DFT results

At the PBEsol level, Si: silicon with 1 As and 1 C added, and 3 Si removed, structure ce8ae5 shows a total energy change from the initial state of -0.20 eV.